Calculations on the Y-Zr-Pt compound YZrPt (space group P4/nmm, no. 129) with hybrid DFT (HSE06) yield a K0 of 100 GPa.